Simulation summary

compound	symmetry	case	functional	remark	result
Si-I	-	Nb_Si center, charge -1, spin 1, about Td symmetry, nucleus: Si with 4 Si at 2.34 to 2.36 Å, 3.89 Å from the atom with the most spin, mean of 12 alike	HSE06 hybrid DFT	-	N↑ − N↓ in the atom's Voronoi cell 0.015 electrons; l = 0 projected spin population in the atom's PAW sphere 0.005 electrons; site-projected net spin of p character (PAW sphere) 0.004 electrons
monoclinic HfO₂	-	Cᵢ center, charge +1, spin 1/2, about C1 symmetry, nucleus: Hf with 7 O at 2.07 to 2.22 Å and 1 C at 2.39 Å, 2.39 Å from the atom with the most spin	PBEsol on HSE06 geometries	-	N↑ − N↓ in the atom's Voronoi cell 0.093 electrons
4H-SiC	P6₃mc	Taᵢ center, 4H polytype, charge 0, spin 1/2, about C3v symmetry, nucleus: Si with 4 C at 1.86 to 2.00 Å and 1 Ta at 2.47 Å, 2.47 Å from the atom with the most spin, mean of 3 alike	PBEsol on HSE06 geometries	-	N↑ − N↓ in the atom's Voronoi cell 0.044 electrons
ordered Hf₀.₅Zr₀.₅O₂	Pc	(V_O + C_O) complex, polar orthorhombic phase, Hf and Zr in alternate (001) planes, charge +1, spin 1/2, on the O site with 2 Hf and 2 Zr at a mean 2.19 Å and the O site with 2 Hf and 2 Zr at a mean 2.19 Å, about C1 symmetry, nucleus: Hf with 7 O at 2.03 to 2.26 Å, 4.45 Å from the atom with the most spin	DD-PBE0 on HSE06 geometries	this charge is never the stable one	N↑ − N↓ in the atom's Voronoi cell 0.007 electrons
cubic Y2O3	Ia-3	N on O's site, charge +2, spin 1/2, about C1 symmetry, nucleus: Y with 6 O at 2.16 to 2.56 Å, 3.43 Å from the atom with the most spin, mean of 2 alike	PBEsol on HSE06 geometries	-	N↑ − N↓ in the atom's Voronoi cell 0.005 electrons
sinoite (Si₂N₂O)	-	O_N center, charge 0, spin 1/2, about C1 symmetry, nucleus: Si with 1 O at 1.62 Å and 2 N at 1.75 Å, with the most spin	DD-PBE0 on HSE06 geometries	this charge is never the stable one	N↑ − N↓ in the atom's Voronoi cell 0.631 electrons
β-Si₃N₄	P6₃/m	(P_Si + B_Si) complex, charge -1, spin 1/2, about C1 symmetry, nucleus: Si with 4 N at 1.75 to 1.79 Å, 2.52 Å from the atom with the most spin	HSE06 hybrid DFT	this charge is never the stable one	N↑ − N↓ in the atom's Voronoi cell 0.130 electrons; l = 0 projected spin population in the atom's PAW sphere 0.001 electrons; site-projected net spin of p character (PAW sphere) 0.024 electrons; integrated d spin density inside the atomic PAW sphere 0.026 electrons
HfSiO4	I41/amd	vacancy of O next to a vacancy of O, charge -1, spin 1/2, about C1 symmetry, nucleus: Si with 3 O at 1.68 to 1.70 Å, 2.75 Å from the atom with the most spin	PBEsol on HSE06 geometries	this charge is never the stable one	N↑ − N↓ in the atom's Voronoi cell 0.097 electrons